Calculated properties

| compound | space group | functional | remark | compression modulus [GPa] |
|---|---|---|---|---|
| orthorhombic SrEuAg2Cu2Ge4 | C222 | MACE-MPA-0 (machine-learned potential) | - | 65 |
| Ag2Ga2SO3 | C2 | SevenNet-l3i5 (machine-learned potential) | - | 76 |
| cubic ordered K0.75Na0.25NbO3 | Im-3m | SevenNet-l3i5+D3(BJ) (machine-learned potential) | - | 182 |
| tetragonal YZrN2 | P4/mmm | DFT-PBEsol | - | 219 |
| tetragonal PtCuGa4 | P4/mmm | SevenNet-l3i5 (machine-learned potential) | - | 77 |
| In5AsSb4 | Cm | DFT-PBEsol | - | 45 |
| tetragonal Li2BeSiSe4 | I-4 | PET-OMat-S (machine-learned potential) | - | 40 |
| monoclinic Bi3SbTe6 | P21/m | MACE-MPA-0 (machine-learned potential) | - | 17 |
| Ag2Au6Al | Immm | PET-OMAD-S (machine-learned potential) | - | 142 |
| tetragonal ordered YSc2In0.5Ga0.5C | I4/mmm | DFT-PBEsol | doubtful: differences from other cells or methods may come from unequal k-meshes, smearings or other settings | 98 |
| rhombohedral Ba4N2HBr | R-3m | PET-OMAD-S (machine-learned potential) | - | 34 |
| tetragonal Ta4Mn | I4/m | DFT-PBEsol | - | 222 |
| trigonal ordered LiNbSe1.5S0.5 | P3m1 | DFT-PBEsol | - | 76 |
| orthorhombic MnAu5Cu6 | Immm | DFT-PBEsol | - | 165 |
| tetragonal MgNi2Ga | P4/mmm | DFT-PBEsol | - | 121 |
| hexagonal TiCu2 | P6/mmm | EAM (force field) | - | 103 |